Computed values

PET-OMat-S (machine-learned potential) predicts that a two-dimensional crystal of gallium(II) sulfide (+1.6% uniaxial strain in its plane, at right angles to a shortest lattice vector, other dimensions held) has a lowest optical phonon at the zone centre (negative if imaginary) of 68.98 cm⁻¹.

MACE-MPA-0 (machine-learned potential) gives Hg$_{2}$Nb$_{2}$O$_{7}$ (Fd$\bar{3}$m) (-0.5% biaxial strain in the (001) plane) a lowest optical phonon at the zone centre (negative if imaginary) of -136.7 cm⁻¹.

r2SCAN+D3(BJ)-ATM predicts that a two-dimensional crystal of SnSeS (+0.75% biaxial strain in its plane) has an electron affinity of 5.31 eV.

LDA gives a two-dimensional crystal of Bi$_{2}$Sb$_{2}$SeS$_{2}$Te$_{3}$ an electron affinity of 5.11 eV.

LAK gives PdPtSi (P-62m) (remark: doubtful: it includes the strain energy of another functional's geometry) a formation energy of -0.65 eV per atom.

r2SCAN predicts that In$_{4}$BP$_{5}$ (Cm) has a volume of 22.4 Å³ per atom.

PBEsol predicts that CaZrB$_{4}$C$_{4}$ (P4/m) has a density of states within about 0.2 eV of the Fermi level of 0.104 states/eV per atom.

PET-OMAD-S (machine-learned potential) gives Ba$_{2}$CaHf$_{3}$O$_{9}$ (Amm2) (-1.2% uniaxial strain along [100]) a volume of 14.0 Å³ per atom.

MACE-MPA-0+D3(BJ) (machine-learned potential) gives LaInTe$_{3}$ (P3m1) a formation energy of -0.81 eV per atom.

PBE+U predicts that EuCd$_{4}$Zn (P$\bar{6}$2m) has a lattice constant a of 10.67 Å and a lattice constant c of 4.415 Å.

rev-vdW-DF2 gives TaMoSe4 (P-6m2) (-1.2% biaxial strain in the (0001) plane) a volume of 20.9 Å³ per atom.

GFN1-xTB (tight binding) gives ordered Sn$_{0.25}$Ge$_{0.75}$ (R3m) a volume of 26.2 Å³ per atom.

PBEsol gives Nb$_{2}$CN (Pmmm) (Pmmm order) a density of 8.177 g/cm³, a mean distance to the nearest neighbour of 2.198 Å, a lattice constant a of 3.128 Å, a lattice constant b of 4.414 Å and a lattice constant c of 9.346 Å.

MACE-MPA-0 (machine-learned potential) gives BTO (Pm$\bar{3}$m) (on the lattice of BaSnO3) a bulk modulus of 98 GPa. Measurements on unstrained BaTiO3 (cubic perovskite, Pm-3m) find a bulk modulus of 200 GPa.

r2SCAN gives BaSrZr$_{2}$O$_{6}$ (Amm2) (+1% uniaxial strain along [001]) a calculated band gap of 3.88 eV.

HSE06 gives KCuO (F$\bar{4}$3m) (on the lattice of KNaO) a calculated band gap of 0.73 eV.

GW (G0W0@PBEsol) predicts that GeSiN2O (Cm) (-1.2% biaxial strain in the (001) plane) has a calculated smallest direct gap of 6.279 eV.

BLYP gives TiZn$_{2}$ (P6$_{3}$/mmc) a density of states within about 0.4 eV of the Fermi level of 0.762 states/eV per atom, a spin polarisation near the Fermi level of -13.33 % and a largest spin moment on one atom of 0.906 μB.

PBE0 predicts that Ti2N2O (Cmc21) (-3% biaxial strain in the (100) plane) has a calculated smallest direct gap of 4.134 eV.

PBEsol gives LaYAl2O6 (R32) a volume of 10.5 Å³ per atom.

PBEsol gives ZnGeCSe (I2$_{1}$2$_{1}$2$_{1}$) a calculated band gap of 0.00 eV.

CHGNet 0.3.0 (machine-learned potential) predicts that ordered In$_{0.75}$Ga$_{0.25}$N (Cm) (-1.2% biaxial strain in the (001) plane) has a volume of 14.8 Å³ per atom.

PBEsol gives a two-dimensional crystal of gallium(II) telluride (remark: without LO-TO splitting) a highest zone-center phonon of 289 cm⁻¹.

PW91 gives alpha-tin (remark: doubtful) a density of states within about 0.2 eV of the Fermi level of 0.070 states/eV per atom.